[revTPSS] cubic intermetallic Cr12PdRh3 (space group No. 202) (remark: doubtful: it includes the strain energy of another functional's geometry): ΔE_mix vs. Pm-3n Cr3Rh and Pm-3n Cr3Pd = 1.392 meV per atom
[r²SCAN] cubic intermetallic Cr6PdRh (space group No. 200) (remark: doubtful): ΔE_mix vs. Pm-3n Cr3Rh and Pm-3n Cr3Pd = -6.599 meV per atom